DFT results

Calculations on Ir(CH$_{2}$CHCH)* on Si-terminated IrSi(011) (setting with b < a < c) with rev-vdW-DF2 yield a maximum C-C bond length within the adsorbate of 1.46 Å.
Calculations on an unsupported nanowire of diameter 0.58 nm with its axis along [2-1-10], made of Pd$_{2}$Si (palladium silicide) (No. 189) (12-atom Pd$_{8}$Si$_{4}$ repeat unit) with RPBE on rescaled r2SCAN geometries (remark: this method missed its lab check on elements' work functions; partly reconstructed from the ideal cut; counted from a Fermi level inside its gap) yield an electron work function of 4.32 eV.
With r2SCAN, we obtain for the metal with the most spin at interstitial H (charge 0; with a neutral H atom or a hole on O) in amorphous In-Ga-Zn-O (In:Ga:Zn = 1:3:6) (remark: a learned potential made the glass; the isotropic part lacks core polarization; such forms are almost never the stable ones; some sites aren't minima in HSE06; most sites ionize in HSE06) an isotropic ⁶⁷Zn hyperfine coupling (mean over 10 sites where that is Zn) of -44.0 MHz, an isotropic ⁶⁷Zn hyperfine coupling (lowest of 10 sites where that is Zn) of -60.0 MHz, an isotropic ⁶⁷Zn hyperfine coupling (highest of 10 sites where that is Zn) of -19.0 MHz, a scatter (1σ) of the isotropic ⁶⁷Zn hyperfine coupling (over 10 sites where that is Zn) of 15 MHz, an isotropic ⁶⁷Zn hyperfine coupling (mean over the 3 sites where it's bonded to 3 O and 1 H) of -48.0 MHz and an isotropic ⁶⁷Zn hyperfine coupling (mean over the 5 sites where it's bonded to 4 O and 1 H) of -52.0 MHz.
With rev-vdW-DF2, we obtain for the Si-terminated MoSi$_{2}$(10-11) slab (hexagonal bulk structure) with SiO adsorbed (remark: this method missed its lab check on binding energies) an adsorption free energy in the harmonic approximation at 200 °C and 10 Pa of -1.47 eV, an adsorption free energy in the harmonic approximation at 300 °C and 10 Pa of -1.22 eV and an adsorption free energy in the harmonic approximation at 400 °C and 10 Pa of -0.98 eV.
With CCSD(T) with measured sublimation enthalpies and rev-vdW-DF2's formation energy of the solid, we obtain for the reaction Ti(C6H6)2(g) + 1/2 [AlI3]2(g) + 3/2 H2(g) → TiAl(s) + 2 C6H6(g) + 3 HI(g) a 298 K reaction enthalpy of 2.75 eV.
With LAK on r2SCAN geometries, we obtain for an O atom (bonded to 1 In and 2 Ga; 3.31 Å from the defect) at an O vacancy (charge 0; the missing O was bonded to 2 Ga and 1 Zn; nearest metals Ga at 2.3 Å, Zn at 2.7 Å, Ga at 3.1 Å, Ga at 3.2 Å and Zn at 3.5 Å) in amorphous InGaZnO4 (remark: such values missed their lab check; a learned potential made the glass; includes a lasting rearrangement of the glass) a ¹⁷O QCC (C_Q) of 4.68 MHz.
With PBEsol (partly with r2SCAN force constants) + T-matrix and Boltzmann transport, we obtain for Sn at the Ga position in GaSb (gallium antimonide) (q = +1, defect density 1×10²⁰ cm⁻³, without phonon-carrier scattering) (remark: the same calculation in r2SCAN missed its lab check on dopants that give free carriers; the defect's scattering is probably a little low; the host's gap nearly or wholly closes in this functional) a mean defect scattering rate of 0.5 THz phonons of 0.019 ns⁻¹, a mean defect scattering rate of 1 THz phonons of 0.74 ns⁻¹, a mean defect scattering rate of 1.5 THz phonons of 22 ns⁻¹, a mean defect scattering rate of 2 THz phonons of 11 ns⁻¹ and a mean defect scattering rate of 3 THz phonons of 2.1 ns⁻¹.
Calculations on a C atom (bonded to H, O and 2 C) of intact adsorbed iPrOH on bare (110)-oriented molybdenum surface (coverage = 0.89/nm2) with PBEsol ΔSCF on r2SCAN+rVV10 geometries yield a C 1s BE (vs. E$_{F}$, one-point calibration to experiment) of 286.70 eV.
With r2SCAN+rVV10, we obtain for the band of the antisymmetric deformation of CH3 bonded to C (2 modes per cell) at the reacting site after the step O-H* + Si(nPr)Cl3 → O-Si(nPr)Cl2* + HCl on amorphous SiO2 with 4.1 OH per nm² (1.5 nm² cell) (remark: such values missed their lab check in r2SCAN+rVV10; one small patch, and a learned potential made the glass; the product may have lower forms) a harmonic vibrational frequency of the band's lowest mode of 1488 1/cm and a max. harmonic freq. in the band of 1495 1/cm.
With r2SCAN, we obtain for a free-standing 0.62 nm thick (111) film of Cu (Fm-3m) (3 atomic layers, with 9 N atoms/nm² adsorbed in an ordered layer on the top face) (remark: not checked against measurements; the adsorbed layer is unstable against desorbing as molecules) an adsorption energy per N atom relative to ½ N$_{2}$ (negative = bound, no ZPE) of 1.91 eV.
With optB88-vdW//rev-vdW-DF2, we obtain for the reaction Hf(NH2)Br* → Hf(HBr)(NH)* on Hf/N-terminated HfN(100) (remark: this method puts whole depositions too far uphill; the program warned about an electronic state; a pose with a barely broken bond is lower) a ΔE$_{rxn}$ (species adsorbed separately) of 2.88 eV.
Calculations on C (carbon) (No. 227) (fully relaxed (111)[11-2] shear deformation) with r2SCAN yield a C–C distance for the most elongated C–C neighbor pair under 17.5% shear strain of 1.613 Å, a C–C distance for the most elongated C–C neighbor pair under 21% shear strain of 1.628 Å, a C–C distance for the most elongated C–C neighbor pair under 24.5% shear strain of 1.644 Å, a C–C distance for the most elongated C–C neighbor pair under 28% shear strain of 1.659 Å, a C–C distance for the most elongated C–C neighbor pair under 31.5% shear strain of 1.693 Å and a C–C distance for the most elongated C–C neighbor pair under 33.2% shear strain of 1.727 Å.
Calculations on perovskite SrTiO3 with 3 Ba for Sr in 4 formula units (lowest arrangement found, (001) film at -2% biaxial strain, space group P4mm, pseudocubic axes a ≤ b) with r2SCAN+rVV10 (remark: not checked against measurements; for one orientation of the dopants; the cell is polar, so this may be a frozen ferroelectric's response; omits the quantum motion that keeps real SrTiO3 non-polar; includes local shifts around the defects) yield a polarization estimated from nominal ionic charges of 25.1 μC/cm2.
Calculations on a surface Ir atom (bonded to 9 Ir, and to O of the adsorbate; 0.1 Å above the adsorbate-free surface's top heavy atom) beside intact adsorbed SiMe3(OMe) on bare (111)-oriented iridium surface (coverage = 0.98/nm2) with PBEsol ΔSCF on r2SCAN+rVV10 geometries (remark: its lab check passed, but had no case like this) yield an Ir 4f7/2 BE (vs. E$_{F}$, one-point calibration to experiment) of 60.53 eV and an Ir 4f7/2 CLS relative to the substrate component of -0.28 eV.
Calculations on aqueous Si–N bond cleavage in Si(NH$_{2}$)$_{2}$F-NHSiH$_{3}$ (Si3N4 cluster model) by H2O with the assistance of HF (associative pathway, 3 additional explicit waters, etchant concentration 1 mol/L) with r2SCAN-D4/SMD//B3LYP-D4 (remark: this method missed its lab check; ωB97M-V's Si-N barriers are far below those from measured etch rates) yield a ΔG‡ at 25 °C (maximum rise in G from the reactants or any prior minimum) of 25.4 kJ mol⁻¹ and a log₁₀(k$_{TST}$/s⁻¹) per bond (25 °C, [etchant] = 1 M) of 8.3.
With HSE06, we obtain for a complex of an O monovacancy and C at the O position in monoclinic zirconia (No. 14) (at the energy minimum of the migration path) (remark: not checked against measurements) an algebraically smallest eigenvalue of P$_{ij}$, the elastic dipole tensor, in the 0 charge state (positive if the crystal expands) of 2.8 eV, a second-largest principal component of the elastic dipole tensor for charge state 0 (positive if the defect expands the lattice) of 4.5 eV and a largest eigenvalue of the defect force-dipole tensor at charge 0 (positive when the defect expands the lattice) of 7.5 eV.